With r2SCAN+SOC, we obtain for a (100) slab of AlAs5Ga2In2 (I-4m2) (8.2 Å thick film) (remark: doubtful: it includes the strain energy of another functional's geometry) a γ_surf of 0.66 J/m^2.

With PET-MAD-S 1.6 (machine-learned potential), we obtain for a (10-11) slab of AgCu8 (R-3) (15.1 Å thick film) a γ_surf of 1.85 J/m^2.

With DFT-PBEsol, we obtain for a (101) slab of Ru5Si4Ti (P4/mmm) (8.6 Å thick film) a γ_surf of 2.91 J/m^2.

Calculations on a (110) slab of polar orthorhombic zirconia (10.9 Å thick film) with DFT (LDA) (remark: doubtful: it includes the strain energy of another functional's geometry) yield a γ_surf of 1.74 J/m^2. Experiment gives ZrO2 (amorphous) a mean surface energy of 0.5 J/m² (surface in air, drop solution calorimetry).

With DFT-HSE06, we obtain for a (100) slab of AgAu6In2 (P4_2/mnm) (13.3 Å thick film) (remark: doubtful: it includes the strain energy of another functional's geometry) a γ_surf of 0.97 J/m^2.

Calculations on a (100) slab of Sc2Si3 (Fdd2) (4.5 Å thick film) with DFT-r2SCAN yield a γ_surf of 1.17 J/m^2.

Calculations on a (110) slab of AgPdY2 (P4/mmm) (19.8 Å thick film) with DFT-r2SCAN yield a γ_surf of 1.04 J/m^2.

With DFT-r2SCAN, we obtain for a (11-20) slab of CMoV (P3m1) (4.4 Å thick film) a γ_surf of 3.46 J/m^2.

With DFT-PBEsol, we obtain for a (10-11) slab of Cd2Th (P6/mmm) (10.6 Å thick film) a γ_surf of 1.07 J/m^2.

Calculations on the (101) surface of Fe2Ir3Zn (P4/mmm) (10.4 Å film) with DFT (LDA) (remark: doubtful: it includes the strain energy of another functional's geometry) yield a γ_surf of 3.29 J/m^2.

Calculations on a (100) slab of Cu2Ni5Ti (I4/mmm) (5.4 Å thick film) with DFT-HSE06 (remark: doubtful: it includes the strain energy of another functional's geometry) yield a γ_surf of 2.15 J/m^2.

Calculations on a (0001) slab of AgMg4Pt2 (R-3m) (14.2 Å thick film) with DFT-PBEsol yield a γ_surf of 0.98 J/m^2.

With DFT-HSE06, we obtain for the (001) surface of TaO2 (P21/c) (10.1 Å film) (remark: doubtful: it includes the strain energy of another functional's geometry) a γ_surf of 0.93 J/m^2.

With SevenNet-0 (machine-learned potential), we obtain for a (100) slab of C2FeSc (P4/nmm) (9.9 Å thick film) a γ_surf of 1.75 J/m^2.

With HSE12s, we obtain for the (11-20) surface of Cr3N (P6322) (9.2 Å film) (remark: doubtful: it includes the strain energy of another functional's geometry) a γ_surf of 2.36 J/m^2.

With MACE-MPA-0 (machine-learned potential), we obtain for a (10-10) slab of InNdPt (P-62m) (6.5 Å thick film) a γ_surf of 1.00 J/m^2.